RPBE on rescaled rev-vdW-DF2 geometries run on Si-terminated (112) slab of tetragonal MoSi2 with Ga substituted at one Si site 0.5 Å below the surface (remark: the same calculation in rev-vdW-DF2 missed its lab check on pure metals) finished: substitution energy of Ga for Si (Ga referenced to gas-phase GaH3 minus 3/2 H2, Si to solid Si) = -1.12 eV, ΔE_seg (this site minus the equivalent site at 4.4 Å depth) = -0.64 eV
BEEF-vdW on rescaled rev-vdW-DF2 geometries run on P in place of one Ta atom 3.3 Å below the N-terminated ε-TaN(10-11) surface (remark: the same calculation in rev-vdW-DF2 missed its lab check on pure metals) finished: substitution energy of P for Ta (P referenced to gas-phase PH3 minus 3/2 H2, Ta to solid Ta) = 3.90 eV
BEEF-vdW on rescaled rev-vdW-DF2 geometries run on substitutional Ni on the Rh site 3.3 Å below the Si-terminated (011) surface of MnP-type RhSi, axis convention b < a < c (remark: the same calculation in rev-vdW-DF2 missed its lab check on pure metals) finished: substitution energy relative to bulk Rh and ferromagnetic bulk Ni = 0.64 eV
BEEF-vdW on rescaled rev-vdW-DF2 geometries run on substitutional Cl at a lattice site 0.7 Å below the stepped Mo(321) surface, Cl moves off-site on relaxation (remark: the same calculation in rev-vdW-DF2 missed its lab check on pure metals; run without spin, though it may be magnetic; metastable, as the impurity lies lower away from the site) finished: substitution energy of Cl for Mo (Cl referenced to gas-phase HCl minus ½ H2, Mo to solid Mo) = -0.65 eV, ΔE_seg (this site minus the equivalent site at 4.0 Å depth) = -4.69 eV
RPBE on r²SCAN geometries run on Ti at an Ta site in a-TaN, averaged over sites (remark: not checked against measurements; a learned potential made the glass) finished: E_f of the substitutional defect relative to bulk Ti and bulk Ta = -1.13 eV
BEEF-vdW on rescaled rev-vdW-DF2 geometries run on Ni in place of one Si atom 0.3 Å below the Ni/Si-terminated NiSi(111) surface, lattice constants ordered b < a < c, nickel displaced from the site upon relaxation (remark: the same calculation in rev-vdW-DF2 missed its lab check on pure metals) finished: substitution energy relative to bulk Si and ferromagnetic bulk Ni = 0.74 eV, ΔE_seg (this site minus the equivalent site at 4.9 Å depth) = -0.53 eV
RPBE on r²SCAN geometries run on Mg at an Ta site in a-Ru37Ta37N26, averaged over sites (remark: not checked against measurements; a learned potential made the glass; only 2 sites gave a value) finished: E_f of the substitutional defect relative to bulk Mg and bulk Ta = 0.96 eV
r²SCAN+rVV10 on rescaled rev-vdW-DF2 geometries run on Zr substituting for one Si atom at a depth of 4.5 Å in Si-terminated CoSi2(111) (remark: the same calculation in rev-vdW-DF2 missed its lab check on pure metals; the thin clean slab is slightly more stable with its upper planes slid) finished: Zr_Si defect formation energy with chemical potentials from solid Zr and solid Si = 0.72 eV, ΔE_seg (this site minus the equivalent site at 6.1 Å depth) = -0.03 eV
RPBE on rescaled rev-vdW-DF2 geometries run on Si-terminated C54-TiSi2(111) with one Ti atom 1.8 Å below the surface replaced by Al, axis convention a < b < c (remark: the same calculation in rev-vdW-DF2 missed its lab check on pure metals; the clean surface is partly reconstructed) finished: Al_Ti defect formation energy with chemical potentials from solid Al and solid Ti = 2.43 eV, ΔE_seg (this site minus the equivalent site at 4.7 Å depth) = -0.42 eV
RPBE on rescaled rev-vdW-DF2 geometries run on single Mg-for-Ta substitution 4.2 Å under the terminating Si plane of TaSi2(10-12) (remark: the same calculation in rev-vdW-DF2 missed its lab check on pure metals) finished: Mg_Ta defect formation energy with chemical potentials from solid Mg and solid Ta = 2.80 eV
rev-vdW-DF2 run on substitutional Ru at a lattice site 0.7 Å below the stepped Rh(211) surface (remark: this method missed its lab check on pure metals) finished: Ru_Rh defect formation energy with chemical potentials from solid Ru and solid Rh = 0.23 eV, ΔE_seg (this site minus the equivalent site at 4.5 Å depth) = 0.19 eV
rev-vdW-DF2 run on single B-for-Pt substitution 1.0 Å under the terminating Si plane of PtSi(011), axis convention b < a < c (remark: this method missed its lab check on pure metals; a host atom moved far off its site) finished: substitution energy of B for Pt (B referenced to gas-phase BH3 minus 3/2 H2, Pt to solid Pt) = 1.29 eV, ΔE_seg (this site minus the equivalent site at 4.0 Å depth) = -0.12 eV